Computed values

We ran r²SCAN on Y4RuPt3 [P4/mmm, #123] and found that its reflectance at a wavelength of 450 nm is 39 %, its reflectance at a wavelength of 550 nm is 52 %, its reflectance at a wavelength of 633 nm is 60 % and its reflectance at a wavelength of 650 nm is 61 %.